DFT results

compound & case & method & remark & initial-state chemical shift of the O 1s binding energy from its mean in the defect-free film [eV] & initial-state O 1s core-level binding energy shift relative to the same atom in the defect-free structure [eV] \\
\hline
a-InGaZnO4 at a low density of 5.24 g/cm³ & O atom (bonded to 3 In; 3.49 Å from the defect) at interstitial H (charge -1; as H on metal; nearest metals Ga at 1.6 Å, Ga at 2.5 Å, In at 2.7 Å, Ga at 3.2 Å and Ga at 3.8 Å) & r²SCAN & not checked against measurements; a learned potential made the glass; usually not the lowest form at this charge; without the cell's charged background, about 0.2 eV higher per unit of positive charge; with the core hole its sign may differ & 0.10 & -0.03 \\